crystal, symmetry, theory, result
tetragonal B2GaRu2, I4/mmm, r2SCAN, energy width ΔE of the hyperbolic window 1.06 eV; average imaginary part of the interband relative permittivity (800–2500 nm) 6.2
rhombohedral Ca2O8SrV2, R-3, r2SCAN, C15 -3.2 GPa
monoclinic Cl5NaRu, C2/c, r2SCAN+rVV10 shifted to the HSE06 gap, zero-frequency electronic refractive index 2.33; electronic contribution to the dielectric constant 5.41; index of refraction at 589 nm 2.62; optical birefringence (λ → ∞) 0.107; birefringence at 589 nm 0.652; direct absorption onset at α = 1 μm⁻¹ 1.62 eV
monoclinic CdLiSe3Tl, Cm, r2SCAN with spin–orbit coupling, spin-orbit splitting energy Δ0 of the valence band 0.36 eV; valence-band spin splitting 0.00 meV; linear-in-k valence-band spin-splitting parameter 0.20 eV Å; energy separation of the spin-split conduction bands 0.00 meV; CB spin-splitting coefficient α 0.08 eV Å